Simulation summary

Hf2CN (space group C2/m), C2/m order by r²SCAN+rVV10 => density of states within about 0.4 eV of the Fermi level 0.195 states/eV per atom